Formula & Space group & Case & Method & Principal ¹⁴N hyperfine value (smallest in size) [MHz] & Principal ¹⁴N hyperfine value (middle in size) [MHz] & Principal ¹⁴N hyperfine value (largest in size) [MHz] & Core-polarization part of the isotropic ¹⁴N hyperfine coupling [MHz] \\
\hline
w-aluminum nitride & - & Cr_Al center, charge +2, spin 1/2, about Cs symmetry, nucleus: N with 1 Cr at 1.79 Å and 3 Al at 1.97 to 2.03 Å, 1.79 Å from the atom with the most spin & HSE06 & -0.50 & -6.72 & -7.99 & 2.33 \\
h-boron nitride & No. 194 & O_N–C_N complex, at the measured lattice, charge +1, spin 1/2, about Cs symmetry, nucleus: N with 3 B at 1.43 to 1.46 Å, 2.53 Å from the atom with the most spin & HSE06 & -0.38 & -0.92 & 3.64 & -1.49 \\